Computed values

InCu2ScO4(11-20) surface in P-3m1, No. 164, 8.1 Å film; DFT (LDA); average distance from each atom to its closest neighbor 1.862 Å; film thickness (nucleus to nucleus) 6.534 Å; min. internuclear distance 1.785 Å
Li4Br3Cl in Pm-3m, No. 221, Te incorporated on the Br sublattice, 1 in 12; MACE-MPA-0 (machine-learned potential); substitution energy E_sub 3.01 eV